DFT results

Fe3Ni2 (Immm) by PBE -> atomic volume 11.5 Å3/atom
Li4Cl3Br (C2/m), +1.2% biaxial strain in the (010) plane by PBEsol -> atomic volume 17.4 Å3/atom
MnPdTe2 (P-3m1), -1.5% strain along the [0001] axis, no transverse cell relaxation by PBE -> density of states within about 0.2 eV of the Fermi energy 0.535 states/eV per atom, spin polarisation in the vicinity of the Fermi level 10.40 %, maximum atom-resolved spin moment 3.376 μB
TaSiCSn (Pmn21) by MACE-MPA-0 (machine-learned potential) (remark: doubtful: it relaxed to a cell whose proportions differ from the given one's by over 8%; without LO-TO splitting) -> highest-frequency Γ mode without LO–TO splitting 708 1/cm